Computed values

| Formula | System | Method | Remark | Result |
|---|---|---|---|---|
| bare, unpassivated (10-10) GaN | surface Ga atom (bonded to 3 N, and to Cl of the adsorbate; 0.1 Å below the adsorbate-free surface's top heavy atom; Ga-N 1.84 to 1.95 Å, Ga-adsorbate Cl 2.34 Å; one of 2 alike) beside intact adsorbed TaCl5, adsorbate coverage of 1.01 per nm² | HSE06 ΔSCF on r²SCAN+rVV10 geometries | its lab check passed, but had no case like this; partly dissociated, with a bond stretched by over 18% | core-level Ga 2p3/2 binding-energy shift (relative to the substrate's own line) 0.31 eV |
| bare, unpassivated (110) GaAs | surface Ga atom (bonded to 3 As, and to O of the adsorbate; 0.4 Å below the adsorbate-free surface's top heavy atom; one of 3 alike) beside reacted N2O (split into N2 (with no bond to the surface) and O (on Ga)), adsorbate coverage of 0.74 per nm² | PBEsol ΔSCF on r²SCAN+rVV10 geometries | its lab check passed, but had no case like this; other products may be lower | core-level Ga 2p3/2 binding-energy shift (relative to the substrate's own line) 0.02 eV |
| OH-terminated amorphous InGaZnO4 (6.9 OH nm⁻²) | surface Ga atom (bonded to 4 O, and to O of the adsorbate; 2.2 Å below the adsorbate-free surface's top heavy atom) beside the adsorbed product of the step O-InCl2* + H2O → O-InCl(OH)* + HCl (earlier: InCl3 monomer binds at O-H and loses Cl as HCl), adsorbate coverage of 0.86 per nm² | PBEsol ΔSCF on r²SCAN+rVV10 geometries | its lab check passed, but had no case like this; one small patch, and a learned potential made the glass; the surface is metastable, as it has a lower form; the product may have lower forms | core-level Ga 2p3/2 binding-energy shift (relative to the substrate's own line) 0.06 eV |
| clean Rh(111) | Ga atom (in a molecule with no bond to the surface; bonded to 3 C) of intact adsorbed GaEt3, adsorbate coverage of 1.01 per nm² | PBEsol ΔSCF on r²SCAN+rVV10 geometries | not checked against measurements; at best metastable, as a reacted form is lower; a charge-transfer final state, so the main line may lie higher | core-level Ga 2p3/2 binding-energy shift (relative to Ga bonded to 3 C in gaseous GaEt3, after adding the adsorbate-free surface's work function) -0.46 eV |
| clean m-ZrO2(-111) | Ga atom (bonded to 3 C, and to O of the surface) of intact adsorbed GaMe3, adsorbate coverage of 0.75 per nm² | HSE06 ΔSCF on r²SCAN+rVV10 geometries | not checked against measurements | core-level Ga 2p3/2 binding-energy shift (relative to Ga bonded to 3 C in gaseous GaMe3) -1.59 eV |
| bare, unpassivated (110) In0.5Ga0.5As | surface Ga atom (bonded to 3 As, and to O of the adsorbate; 0.6 Å below the adsorbate-free surface's top heavy atom) beside intact adsorbed MeOH, adsorbate coverage of 0.69 per nm² | HSE06 ΔSCF on r²SCAN+rVV10 geometries | its lab check passed, but had no case like this; the alloy is an ordered stand-in | core-level Ga 2p3/2 binding-energy shift (relative to the substrate's own line) 0.15 eV |
| pristine β-Ga2O3(010) | surface Ga atom (bonded to 5 O; 1.7 Å below the adsorbate-free surface's top heavy atom) beside reacted ZnEt2 (split into C2H5Zn (on Ga and O) and C2H5 (on Ga)), adsorbate coverage of 0.73 per nm² | r²SCAN ΔSCF on r²SCAN+rVV10 geometries | its lab check passed, but had no case like this; the surface is metastable, as it has a lower form; other products may be lower | core-level Ga 2p3/2 binding-energy shift (relative to the substrate's own line) 0.43 eV; initial-state part of the Ga 2p3/2 shift (relative to the substrate's own line) 0.51 eV; final-state (screening) part of the Ga 2p3/2 shift (relative to the substrate's own line) -0.08 eV |
| rutile SnO2(110) bearing terminal and bridging OH at 4.7 and 4.7 nm⁻² respectively | Ga atom (in C2H6GaO; bonded to O and C, and to 2 O of the surface) of the adsorbed product of the step O-GaEt2* + H2O → O-GaEt(OH)* + C2H6 (earlier: GaEt3 binds at O-H and loses Et as C2H6), adsorbate coverage of 0.78 per nm² | r²SCAN ΔSCF on r²SCAN+rVV10 geometries | not checked against measurements; the product may have lower forms | core-level Ga 2p3/2 binding-energy shift (relative to Ga bonded to 3 C in gaseous GaEt3) -0.06 eV; initial-state part of the Ga 2p3/2 shift (relative to Ga bonded to 3 C in gaseous GaEt3) 0.52 eV; final-state (screening) part of the Ga 2p3/2 shift (relative to Ga bonded to 3 C in gaseous GaEt3) -0.58 eV |
| clean amorphous Al2O3 | Ga atom (in C2H6Ga; bonded to 2 C, and to 2 O of the surface) of reacted GaMe3 (split into C2H6Ga (on O) and CH3 (on Al)), adsorbate coverage of 0.90 per nm² | r²SCAN ΔSCF on r²SCAN+rVV10 geometries | not checked against measurements; one small patch, and a learned potential made the glass; other products may be lower | core-level Ga 2p3/2 binding-energy shift (relative to Ga bonded to 3 C in gaseous GaMe3) -0.26 eV; initial-state part of the Ga 2p3/2 shift (relative to Ga bonded to 3 C in gaseous GaMe3) 0.54 eV; final-state (screening) part of the Ga 2p3/2 shift (relative to Ga bonded to 3 C in gaseous GaMe3) -0.80 eV |